{"compound": "ordered In0.5Ga0.5S", "space_group": "R3m", "system": "under biaxial strain of -1% in the (0001) plane", "method": "rev-vdW-DF2", "energy relative to the unstrained structure [meV atom⁻¹]": 1.617, "avg. in-plane stress (+ = tension) [GPa]": -1.088}
{"compound": "A15 Mo3Sn", "space_group": "Pm-3n", "method": "PET-OMat-S (machine-learned potential)", "min. optical phonon freq. at Γ (imag. as negative) [cm-1]": 107.2}
{"compound": "AuInSb", "space_group": "P3m1", "method": "r2SCAN", "ab-plane ρ × λ [10⁻¹⁶ Ω m²]": 8.968, "out-of-plane (c-axis) ρλ product [10⁻¹⁶ Ω m²]": 8.875}
{"compound": "ordered VGe0.75Sn0.25", "space_group": "R3m", "method": "HSE12", "density of states within about 0.2 eV of the Fermi energy [states/eV per atom]": 0.473}
{"compound": "TaRh2Cu", "space_group": "Pmmm", "method": "r2SCAN", "density of states within about 0.2 eV of the Fermi energy [states/eV per atom]": 0.347, "average v_F [10⁵ m/s]": 3.362}
{"compound": "Sc3CoPd2", "space_group": "P4/mmm", "method": "r2SCAN", "remark": "without LO-TO splitting", "highest Γ-point phonon frequency [cm-1]": 269}
{"compound": "dimagnesium carbide", "space_group": "Fm-3m", "method": "PBEsol", "average volume per atom [Å³/atom]": 13.3}
{"compound": "L12 Cu3Pt", "method": "r2SCAN", "a [Å]": 3.684, "mass density [g cm⁻³]": 12.81, "mean NN distance [Å]": 2.605, "average distance from Cu to its 12 nearest neighbors [Å]": 2.605, "expt.": "a = 3.68 Å (cP4)"}
{"compound": "ordered Sn0.5Si0.5O2", "space_group": "Cmmm", "system": "uniaxial [001] strain of +1%", "method": "PET-OMat-S (machine-learned potential)", "average volume per atom [Å³/atom]": 10.3}
{"compound": "vanadium mononitride", "space_group": "P-62m", "method": "HSE06", "computed E_gap [eV]": 0.00, "expt.": "VN (NaCl type, Fm-3m): band gap = 0 eV (a metal, no gap)"}
{"compound": "CaIrMnSi2", "space_group": "I-4m2", "method": "HSE06", "density of states within about 0.2 eV of the Fermi energy [states/eV per atom]": 0.340, "spin polarisation in the vicinity of the Fermi level [%]": 16.83, "largest atomic spin magnetic moment [μ_B]": 3.703}
{"compound": "Na2TlInI4", "space_group": "P2/m", "method": "PBEsol", "formation energy per atom [eV atom⁻¹]": -1.02}
{"compound": "YHf2N3", "space_group": "P-3m1", "system": "uniaxial [0001] strain of -1%", "method": "r2SCAN", "remark": "without LO-TO splitting", "highest Γ-point phonon frequency [cm-1]": 533}
{"compound": "LiAgAl2TeSe3", "space_group": "Cm", "method": "PBEsol", "aggregate shear-wave velocity V_S [km s⁻¹]": 1.944, "elastic Debye temperature θ_D [K]": 223.2}
{"compound": "ordered Ba0.25Sr0.75C2", "space_group": "C2", "method": "PBEsol", "average volume per atom [Å³/atom]": 19.7}
{"compound": "Ag2CdO4", "space_group": "I41/a", "method": "N12", "formation energy per atom [eV atom⁻¹]": -0.26}
{"compound": "Ir7Sn", "space_group": "Fm-3m", "method": "PBEsol", "Poisson's ratio from the Hill-averaged bulk and shear moduli": 0.270, "polycrystalline longitudinal sound velocity [km s⁻¹]": 5.287, "aggregate shear-wave velocity V_S [km s⁻¹]": 2.967, "elastic Debye temperature θ_D [K]": 402.0}
{"compound": "LaNbO4", "space_group": "I41/a", "system": "+1.5% uniaxial strain along [001]", "method": "r2SCAN", "a [Å]": 5.388, "cell length c [Å]": 11.80, "mass density [g cm⁻³]": 5.736, "mean NN distance [Å]": 1.972, "smallest first-neighbour distance of oxygen [Å]": 1.866, "maximum distance from O to its first-shell neighbors [Å]": 1.866, "expt.": "unstrained LaNbO4 (monoclinic, C2/c): density = 5.906 g/cm³ (powder, X-ray density, XRD unit cell)"}
{"compound": "VMoSi2C4", "space_group": "P3m1", "method": "PET-OMat-S (machine-learned potential)", "min. optical phonon freq. at Γ (imag. as negative) [cm-1]": 101.1}
{"compound": "ScNb2Mg", "space_group": "P4/mmm", "method": "PET-OMat-S (machine-learned potential)", "average volume per atom [Å³/atom]": 19.7}
{"compound": "Zr3STe3Se2", "space_group": "P1", "method": "rVV10", "K_0 [GPa]": 30}
{"compound": "LaPdSi", "space_group": "P-6m2", "method": "LAK", "formation energy per atom [eV atom⁻¹]": -0.89}
{"compound": "GeSbAs2", "space_group": "Cm", "method": "PBEsol+SOC", "density of states within about 0.2 eV of the Fermi energy [states/eV per atom]": 0.386, "average v_F [10⁵ m/s]": 8.407}
{"compound": "Sr2Cu3AgTe4", "space_group": "C222", "method": "HSE06", "computed E_gap [eV]": 1.24}